Computed values

Au2CuAl (space group Cmmm) by r2SCAN+SOC -> volume 15.1 Å³/atom
WSi (space group P4/nmm, tetragonal) by r²SCAN -> lattice constant a 3.170 Å, lattice constant c 5.582 Å, density 12.55 g/cm³, mean distance to the nearest neighbour 2.568 Å
Zr2NbC3 (space group I4/mmm, tetragonal) by PET-OMat-S (machine-learned potential) -> formation energy -0.79 eV/atom
LaEu3Po4 (space group Pm-3m, cubic) by r²SCAN -> density of states within about 0.4 eV of the Fermi level 0.616 states/eV per atom, spin polarisation near the Fermi level 53.03 %, shear modulus (Hill average) 22.56 GPa, Young's modulus (Hill average) 56.34 GPa, highest zone-centre vibration of the computed cell 114.5 cm⁻¹, largest spin moment on one atom 6.976 μB